Calculated properties

Calculations on CsCl-type MnV with GGA-PBEsol (remark: doubtful: it includes the strain energy of another functional's geometry) yield an enthalpy of formation of -0.31 eV/atom.
Calculations on Hf3Sn4GeN8 (Pm) with DFT-LDA yield an enthalpy of formation of -0.81 eV/atom.
Calculations on a nanosheet of CdTeMoO6 (P-42_1m) (1 layer) with rev-vdW-DF2 yield an enthalpy of formation of -1.62 eV/atom.
Calculations on TaP (I4_1md) with r²SCAN (remark: doubtful: it includes the strain energy of another functional's geometry) yield an enthalpy of formation of -1.01 eV/atom.
With DFT-LDA, we obtain for ordered Mg0.5Zn0.5O (P4/mmm) an enthalpy of formation of -2.21 eV/atom.
With SevenNet-0 (machine-learned potential), we obtain for TaLuO4 (C2/m) an enthalpy of formation of -3.30 eV/atom.
Calculations on ordered ZnS0.8Se0.2 (R3m) with GGA-PBEsol yield an enthalpy of formation of -0.78 eV/atom.
With MS2, we obtain for GeTiSn2O8 (R3m) (remark: doubtful: it includes the strain energy of another functional's geometry) an enthalpy of formation of -1.75 eV/atom.
With PET-OMat-S (machine-learned potential), we obtain for IrCoW6 (Pm-3) an enthalpy of formation of 0.08 eV/atom.
Calculations on AlIn2Sb3 (I-4m2) with r²SCAN yield an enthalpy of formation of -0.23 eV/atom.
Calculations on Mg3SeO6 (R-3) with GGA-PBEsol (remark: doubtful) yield an enthalpy of formation of -2.06 eV/atom.
With PET-OMAD-S (machine-learned potential), we obtain for SnCs4S4 (P-43m) an enthalpy of formation of -1.03 eV/atom.